First-principles data

1. Ag6GaAl in P4/mmm: r2SCAN unscreened plasma energy of the conduction electrons 7.97 eV, lowest bare plasma energy over all polarisations 7.85 eV, plasmonic figure of merit −ε′/ε″ at 633 nm 2.5, solar absorptance αs (opaque) 17 %, T_lum (film thickness 10 nm) 38 %, hyperbolic spectral bandwidth Δ(ħω) 0.00 eV
2. ScRh2Sn2 in Pmmn: r2SCAN unscreened plasma energy of the conduction electrons 3.83 eV, lowest bare plasma energy over all polarisations 2.61 eV, lowest bulk plasmon energy 14.11 eV, solar absorptance αs (opaque) 48 %, T_lum (film thickness 10 nm) 31 %, hyperbolic spectral bandwidth Δ(ħω) 0.00 eV
3. Sn₃AsP₂ in I4/mmm, tetragonal: r2SCAN unscreened plasma energy of the conduction electrons 8.64 eV, lowest bare plasma energy over all polarisations 8.43 eV, lowest bulk plasmon energy 16.28 eV, solar absorptance αs (opaque) 28 %, T_lum (film thickness 10 nm) 8 %, hyperbolic spectral bandwidth Δ(ħω) 0.00 eV
4. Ca3Au8In in R3m: r2SCAN unscreened plasma energy of the conduction electrons 3.55 eV, lowest bare plasma energy over all polarisations 3.35 eV, lowest bulk plasmon energy 9.00 eV, plasmonic figure of merit −ε′/ε″ at 633 nm 0.94, solar absorptance αs (opaque) 31 %, T_lum (film thickness 10 nm) 37 %
5. AuPd₂Si₄ in R3̄m, rhombohedral: r2SCAN unscreened plasma energy of the conduction electrons 6.04 eV, lowest bare plasma energy over all polarisations 5.36 eV, lowest bulk plasmon energy 17.77 eV, plasmonic figure of merit −ε′/ε″ at 633 nm 0.34, solar absorptance αs (opaque) 36 %, T_lum (film thickness 10 nm) 28 %
6. ZnPtTi₂ in I4/mmm, tetragonal: r2SCAN unscreened plasma energy of the conduction electrons 5.32 eV, lowest bulk plasmon energy 13.51 eV, plasmonic figure of merit −ε′/ε″ at 633 nm 0.29, solar absorptance αs (opaque) 39 %, T_lum (film thickness 10 nm) 31 %, hyperbolic spectral bandwidth Δ(ħω) 0.00 eV
7. CuIr₃Sr₂As₄ in P4̄m2, tetragonal: r2SCAN unscreened plasma energy of the conduction electrons 4.01 eV, lowest bare plasma energy over all polarisations 2.42 eV, lowest bulk plasmon energy 16.41 eV, plasmonic figure of merit −ε′/ε″ at 633 nm 0.49, solar absorptance αs (opaque) 43 %, T_lum (film thickness 10 nm) 47 %
8. Cu₆Ba₂As₅ in I4/mmm, tetragonal: r2SCAN unscreened plasma energy of the conduction electrons 4.10 eV, lowest bare plasma energy over all polarisations 2.57 eV, lowest bulk plasmon energy 13.24 eV, plasmonic figure of merit −ε′/ε″ at 633 nm 0.17, solar absorptance αs (opaque) 49 %, T_lum (film thickness 10 nm) 63 %
9. Cu₆Mg₆La in Immm, orthorhombic: r2SCAN unscreened plasma energy of the conduction electrons 4.23 eV, lowest bare plasma energy over all polarisations 4.01 eV, lowest bulk plasmon energy 11.42 eV, plasmonic figure of merit −ε′/ε″ at 633 nm 1.2, solar absorptance αs (opaque) 25 %, T_lum (film thickness 10 nm) 34 %
10. AuNi₄Sc₅ in P4/mmm, tetragonal: r2SCAN unscreened plasma energy of the conduction electrons 6.04 eV, lowest bare plasma energy over all polarisations 5.68 eV, lowest bulk plasmon energy 12.78 eV, plasmonic figure of merit −ε′/ε″ at 633 nm 0.16, solar absorptance αs (opaque) 40 %, T_lum (film thickness 10 nm) 50 %
11. Y2WC2 in P42/mnm: r2SCAN unscreened plasma energy of the conduction electrons 2.32 eV, lowest bare plasma energy over all polarisations 1.99 eV, lowest bulk plasmon energy 16.94 eV, solar absorptance αs (opaque) 53 %, T_lum (film thickness 10 nm) 37 %, hyperbolic spectral bandwidth Δ(ħω) 0.00 eV
12. Zn₃MoZr₄ in P4/mmm, tetragonal: r2SCAN unscreened plasma energy of the conduction electrons 3.47 eV, lowest bare plasma energy over all polarisations 2.73 eV, lowest bulk plasmon energy 15.59 eV, solar absorptance αs (opaque) 44 %, T_lum (film thickness 10 nm) 21 %, hyperbolic spectral bandwidth Δ(ħω) 0.00 eV
13. Zn₂Au₄Hf in R3̄m, rhombohedral: r2SCAN unscreened plasma energy of the conduction electrons 5.28 eV, lowest bare plasma energy over all polarisations 4.13 eV, lowest bulk plasmon energy 11.82 eV, plasmonic figure of merit −ε′/ε″ at 633 nm 0.50, solar absorptance αs (opaque) 31 %, T_lum (film thickness 10 nm) 26 %
14. Ir₃MgCa₂Si₄ in P4̄m2, tetragonal: r2SCAN unscreened plasma energy of the conduction electrons 4.32 eV, lowest bare plasma energy over all polarisations 3.06 eV, lowest bulk plasmon energy 17.74 eV, plasmonic figure of merit −ε′/ε″ at 633 nm 0.95, solar absorptance αs (opaque) 35 %, T_lum (film thickness 10 nm) 41 %
15. SnNb₆Ti₂ in C2/m, monoclinic: r2SCAN unscreened plasma energy of the conduction electrons 2.99 eV, lowest bare plasma energy over all polarisations 2.74 eV, lowest bulk plasmon energy 19.62 eV, plasmonic figure of merit −ε′/ε″ at 633 nm 0.15, solar absorptance αs (opaque) 36 %, T_lum (film thickness 10 nm) 19 %
16. Ir₃Co in Pmm2, orthorhombic: r2SCAN unscreened plasma energy of the conduction electrons 6.22 eV, lowest bare plasma energy over all polarisations 5.76 eV, plasmonic figure of merit −ε′/ε″ at 633 nm 0.27, solar absorptance αs (opaque) 29 %, T_lum (film thickness 10 nm) 10 %, hyperbolic spectral bandwidth Δ(ħω) 0.00 eV